formula & space group & system & functional & result \\
\hline
TiAlO3 & R-3, no. 148 & +1% biaxial strain in the (0001) plane, other dimensions held & MACE-MPA-0 (machine-learned potential) & lowest optical phonon at the zone centre (negative if imaginary) 161.7 cm⁻¹ \\
monoclinic Ag2CO3 & - & - & DFT (PBEsol) & lowest optical phonon at the zone centre (negative if imaginary) 17.31 cm⁻¹ \\
Sc2SbSe & P4/mmm, no. 123 & - & DFT (PBEsol) & lowest optical phonon at the zone centre (negative if imaginary) 63.71 cm⁻¹; resistivity from phonons at 300 K (in the basal plane) 35.37 μΩ cm; resistivity from phonons at 300 K (along c) 28.20 μΩ cm; electron-phonon coupling constant λ 0.406; electrons' mean free path at 300 K 5.440 nm \\
In3Ga2Al2As7 & I-4m2, no. 119 & - & DFT (PBEsol) & lowest optical phonon at the zone centre (negative if imaginary) 38.23 cm⁻¹; mean lattice thermal conductivity at 300 K 12.67 W/(m K); lattice thermal conductivity across the c axis at 300 K 15.17 W/(m K); mean lattice thermal conductivity at 300 K with a single isotope of each element 12.72 W/(m K) \\
Ag2SiTeO6 & R3, no. 146 & - & r2SCAN meta-GGA & lowest optical phonon at the zone centre (negative if imaginary) 79.39 cm⁻¹ \\
C54-TiSi2 & - & -2.4% uniaxial strain along [100] & HSE06 hybrid DFT & lowest optical phonon at the zone centre (negative if imaginary) 198.0 cm⁻¹ \\
In2BSb3 & I-4m2, no. 119 & - & DFT (PBEsol) & lowest optical phonon at the zone centre (negative if imaginary) 29.96 cm⁻¹ \\
In2SnBi2 & C2/m, no. 12 & - & DFT (PBEsol) & lowest optical phonon at the zone centre (negative if imaginary) 21.04 cm⁻¹ \\
CaAg2SiSTe3 & Cm & - & r2SCAN meta-GGA & lowest optical phonon at the zone centre (negative if imaginary) 13.87 cm⁻¹ \\
Rb2CdF4 & I4/mmm, no. 139 & +1.6% biaxial strain in the (001) plane, other dimensions held & r2SCAN+D3(BJ)-ATM & lowest optical phonon at the zone centre (negative if imaginary) 52.11 cm⁻¹; mean electronic relative permittivity 2.139; long-wavelength refractive index (mean over directions) 1.463; birefringence (extraordinary less ordinary index) -0.002 \\
PtIrNi2Si2 & P3m1, no. 156 & - & DFT (PBEsol) & lowest optical phonon at the zone centre (negative if imaginary) 104.9 cm⁻¹; resistivity from phonons at 300 K (in the basal plane) 11.77 μΩ cm; resistivity from phonons at 300 K (along c) 19.41 μΩ cm; electron-phonon coupling constant λ 0.224; electrons' mean free path at 300 K 10.92 nm \\
inverse perovskite Ti3InN & - & -2% biaxial strain in the (001) plane & vdW-DF3-opt1 & lowest optical phonon at the zone centre (negative if imaginary) 163.5 cm⁻¹ \\